Simulation summary

RPBE at r2SCAN's lattice run on alpha-quartz SiO2, H–S complex (H_{i}–S_{O}), charge +1, C1 symmetry, local vibrational mode: the highest of 2, mainly a stretch of S-H (remark: rough, as the stretch pulls hard on its neighbours) finished: harmonic wavenumber ν̃ = 2370 1/cm
DFT-r2SCAN run on monoclinic HfO2, H–Si complex (H_{i}–Si_{Hf}), charge +1, C1 symmetry, local vibrational mode: the 4th highest of 6, mainly a stretch of O-Si (remark: its lab check passed, but had no case like this) finished: harmonic wavenumber ν̃ = 886 1/cm, ω_harm (defect ²⁸Si → ³⁰Si) = 881 1/cm, harmonic vibrational frequency with ¹⁸O substituted for ¹⁶O at an O site 1.64 Å from the defect Si atom = 854 1/cm
DFT-PBEsol run on hydroxylated α-Al2O3(0001), with 15.3 bridging OH per nm², band of the O-H stretch of OH bonded to two Al (5 modes per cell) at the reacting site after the step O-H* + HfI4 → O-HfI3* + HI, 1.4 nm² cell (remark: such values missed their lab check in r2SCAN+rVV10; the product may have lower forms) finished: mean harmonic wavenumber weighted by IR intensity = 3607 1/cm
rev-vdW-DF2 run on Si(110) with a full monolayer of H in on-top sites, band of the antisymmetric deformation of CH3 bonded to Si (6 modes per cell) at the reacting site after the step Si-H* + SiMe3(NMe2) → Si-SiMe3* + HNMe2, 1.3 nm² supercell (remark: the product may have lower forms) finished: mean harmonic wavenumber weighted by IR intensity = 1398 1/cm
DFT-PBEsol run on β-Si3N4(0001) with 6.0 NH2/nm² and 6.0 NH/nm², band of the rock of NH2 bonded to two Si (one mode per cell) at the reacting site after the step N-MoCl4* + NH3 → N-MoCl3(NH2)* + HCl (earlier: MoCl5 binds at N-H and loses Cl as HCl; one surface proton had also moved), 1.5 nm² supercell (remark: such values missed their lab check in r2SCAN+rVV10; the product may have lower forms; less sure, as it couples to atoms that were held) finished: band position (harmonic approximation) = 821 1/cm
ωB97X-D3(BJ) run on gaseous GaI2⁻, singlet, anion of: gallium diiodide finished: harmonic vibrational frequency of mode 1 of 3 (ascending order) = 54 1/cm, harmonic vibrational frequency of mode 2 of 3 (ascending order) = 163 1/cm, harmonic vibrational frequency of mode 3 of 3 (ascending order) = 178 1/cm
HSE06 at r2SCAN's lattice run on 4H-SiC, N–H complex (N_{i}–H_{i}), 4H polytype, charge 0, Cs symmetry, local vibrational mode: the 2nd highest of 8, a bend or wag of H across its bond to C finished: harmonic wavenumber ν̃ = 1517 1/cm
DFT-PBEsol run on H-terminated Ge(100)-(2×1) (one H per dimer atom), band of the umbrella of CH3 bonded to N (6 modes per cell) at the reacting site after the step Ge-H* + Hf(NMe2)4 → Ge-Hf(NMe2)3* + HNMe2, 1.3 nm² supercell (remark: the product may have lower forms) finished: mean harmonic wavenumber weighted by IR intensity = 1382 1/cm